[DFT (r2SCAN)] monoclinic HfO2 (P21/c), In on Hf's site next to a vacancy of O, charge -1, on the O site with 3 Hf at 2.04 to 2.14 Å (remark: such values missed their lab check, which had only other elements; the frozen core may make Hf's shifts 10 to 20% too large): initial-state chemical shift of the hafnium 4f binding energy for one atom 2.5 Å from the centre of the defect, referenced to the perfect lattice = -0.24 eV, initial-state chemical shift of the hafnium 4f binding energy for one atom 2.6 Å from the centre of the defect, referenced to the perfect lattice = 0.10 eV, initial-state Hf 4f ΔBE referenced to the defect-free host (1 atom, distance to defect center 4.0 Å, algebraic minimum over 2 nonequivalent sites at that distance) = -0.38 eV, initial-state Hf 4f core-level shift (CLS, binding-energy scale) from pristine bulk for one atom in the shell 4.0 Å from the defect center, higher in value of the shell's 2 site classes = -0.04 eV, initial-state chemical shift of the hafnium 4f binding energy for one atom 4.1 Å from the centre of the defect, referenced to the perfect lattice = -0.38 eV, initial-state chemical shift of the hafnium 4f binding energy for one atom 4.7 Å from the centre of the defect, referenced to the perfect lattice = -0.36 eV